Calculated properties

| formula | symmetry | theory | E_mix (ref. BiInS3 and BiInTe3, both R3m) [meV atom⁻¹] |
|---|---|---|---|
| Bi2In2S3Te3 | No. 6 | r2SCAN+D3(BJ) | 40.85 |